Q: What does r2SCAN+D3(BJ) give for ZrSe<sub>2</sub>O<sub>6</sub> in P-3m1, no. 164 (biaxially strained by +1.5% in the (0001) plane)?
A: The hole effective mass (harmonic mean over directions) is 1.892 m_e, the total energy per atom referenced to zero strain is 3.911 meV atom⁻¹ and the average in-plane stress (σ<sub>xx</sub> + σ<sub>yy</sub>)/2 (tensile > 0) is 2.787 GPa.